crystal; symmetry; functional; remark; result
Al2TeO6; P42/mnm; G0W0 with the Bethe-Salpeter equation (from r2SCAN); -; "computed optical gap by G0W0 and the Bethe-Salpeter equation 4.79 eV; energy of the lowest direct exciton by G0W0 and the Bethe-Salpeter equation 4.79 eV; computed binding energy of the exciton that the optical gap counts 0.50 eV"
BeSr₂Si₂O₇; No. 113; G0W0 with the Bethe-Salpeter equation (from r2SCAN); estimated for the indirect exciton, with the direct one at 7.58 eV; computed optical gap by G0W0 and the Bethe-Salpeter equation 7.36 eV